Computed values

We ran r2SCAN+rVV10 on the 121Sb Mössbauer spectrum of CdTlSb (space group Pnma) and found that its electric field gradient Vzz at Sb is -2.30 ×10²¹ V/m² and its η of the EFG at Sb is 0.13.